DFT results

1. CoRhPtAl4 [C2/m, No. 12]: DFT (r2SCAN) mean interatomic distance between cobalt and its 11 nearest neighbouring atoms 2.601 angstrom, mean interatomic distance between rhodium and its 11 nearest neighbouring atoms 2.645 angstrom